Computed values

When IrCoSi (P4/nmm) is calculated with vdW-DF, the near-Fermi-level density of states (DOS, window half-width ≈ 0.4 eV) is 1.121 states/eV per atom.

When Mg5Rh6Sn (010) (Cmmm) (13.1 Å slab) is calculated with DFT-PBEsol (remark: doubtful), the near-Fermi-level density of states (DOS, window half-width ≈ 0.2 eV) is 0.542 states/eV per atom.

When a 2D slab of Ga2TeSe is calculated with r2SCAN+D3(BJ), the VBM depth below vacuum is 5.70 eV.

When Y5SnSe4 (100) (I4/m) (9.2 Å slab) is calculated with HISS, the WF is 2.80 eV.